a Ge dangling bond (backed by two Si and one Ge) with N in place of the Ge near the interface of SiO2 on relaxed Si0.5Ge0.5(001) (Si0.5Ge0.5 side of interface 1, d = 0.9 Å) was studied in r²SCAN (remark: one site in one model; not checked against measurements), where its passivation reaction energy (negative if exothermic) exchanging atoms with N2 molecules and Ge (Fermi level at mid-gap of Si0.5Ge0.5) equals -0.36 eV.